First-principles data

Compound; Space group; Case; Functional; Remark; ΔE_sub [eV]
zirconium titanate; C2/m; fluorine at the oxygen position (site 1 of 4), sublattice concentration 1/24; SevenNet-l3i5 (machine-learned potential); -; -0.40
As3P; R-3m; silicon at the phosphorus position, sublattice concentration 1/8; PBEsol; -; 0.02
Ta3Nb2; C2/m; Pb substituting for Ta (site 2 of 2), 1 in 15; PET-OMat-S (machine-learned potential); -; 0.78
AlBSb2; R3m; mercury at the aluminum position, sublattice concentration 1/7; PBEsol; -; 0.55
CdZn3S3Te; P3m1; chlorine at the tellurium position, sublattice concentration 1/4; SevenNet-l3i5 (machine-learned potential); -; -0.94
Mo4S3Se2Te3; P3m1; rhenium at the molybdenum position (site 2 of 4), sublattice concentration 1/12; LDA; doubtful: it includes the strain energy of another functional's geometry; 1.27
CaCH2O3Cl; C2/m; magnesium at the calcium position, sublattice concentration 1/4; r2SCAN; -; 2.15
HgZn5SeTe5; P3m1; Li substituting for Zn (site 2 of 5), 1 in 15; PBEsol; doubtful; -0.87
GeSiS4; I-4; chlorine at the sulfur position, sublattice concentration 1/20; PBEsol; -; 0.39
SnSi4C5; Cm; P substituting for C (site 3 of 5), 1 in 15; PBEsol; -; 1.89
Hf5S6Se4; P3m1; zirconium at the hafnium position (site 4 of 5), sublattice concentration 1/15; vdW-DF-cx; -; 0.00
Al6AsP2Sb3; Cm; tellurium at the arsenic position, sublattice concentration 1/4; SevenNet-l3i5 (machine-learned potential); -; 0.18
TiNiSi2; P4/mmm; scandium at the titanium position, sublattice concentration 1/8; PBEsol; -; 0.30
In5GaN6; Pmm2; selenium at the nitrogen position (site 2 of 4), sublattice concentration 1/12; SevenNet-0 (machine-learned potential); -; 0.27
GaAl5Sb6; P3m1; silicon at the aluminum position (site 1 of 5), sublattice concentration 1/15; PBEsol+D3; doubtful: it includes the strain energy of another functional's geometry; 1.35
Rh3IrO8; C2/m; Al substituting for Rh (site 1 of 2), 1 in 6; r2SCAN; doubtful: it includes the strain energy of another functional's geometry; -5.22
SiGe; P-3m1; gallium at the silicon position (next to 4 Si), biaxial ε∥ = -1.2% on (0001), doping level 1/16; PBEsol; -; 0.37
TaW2MoS8; P-6m2; Te substituting for S (site 4 of 4), 1 in 24; PET-OMAD-S (machine-learned potential); doubtful: it includes the strain energy of another functional's geometry; 1.46
Hg3STe2; P3m1; Ga substituting for Hg (next to 4 Te), 1 in 12; PBE; doubtful: it includes the strain energy of another functional's geometry; -0.18
Ag2ClBr; P3m1; zinc at the silver position (next to 1 Br and 3 Cl), sublattice concentration 1/18; PBEsol; -; 0.10
Ti2CN; R-3m; sulfur at the nitrogen position, sublattice concentration 1/7; LDA; doubtful: it includes the strain energy of another functional's geometry; 2.70
Cd2HgZn2S5; R3m; gallium at the zinc position (site 2 of 2), sublattice concentration 1/8; r2SCAN+D3(BJ); doubtful: it includes the strain energy of another functional's geometry; 1.35
cubic K2SiF6; Fm-3m; Cs substituting for K, 1 in 8; LDA; -; 0.24
MnNbO4; Cmmm; tungsten at the niobium position, sublattice concentration 1/6; PBE; doubtful: it includes the strain energy of another functional's geometry; 2.15
titanium nitride; P63/mmc; carbon at the nitrogen position, sublattice concentration 1/18; LDA; doubtful: it includes the strain energy of another functional's geometry; 2.76
cadmium thioaluminate; I-4; silicon at the aluminum position (site 1 of 2), sublattice concentration 1/10; LDA; -; 3.04
IrCo3Si4; R3; platinum at the iridium position, sublattice concentration 1/4; PBE; doubtful: it includes the strain energy of another functional's geometry; 0.50
A15 niobium-germanium; Pm-3n; arsenic at the germanium position, sublattice concentration 1/8; PBE; -; -0.28
SnSi5; P3m1; In substituting for Sn, 1 in 4; LDA; doubtful: it includes the strain energy of another functional's geometry; 0.31
lithium zinc antimonide; Cmc21; gallium at the zinc position, sublattice concentration 1/8; PET-OMAD-S (machine-learned potential); -; 0.34
Bi4S3Te3; -; arsenic at the sulfur position (3-fold site) in a sheet, sublattice concentration 1/6; MACE-MPA-0+D3(BJ) (machine-learned potential); -; 1.22
YAlN2; R-3m; magnesium at the yttrium position, sublattice concentration 1/7; r2SCAN; -; 2.22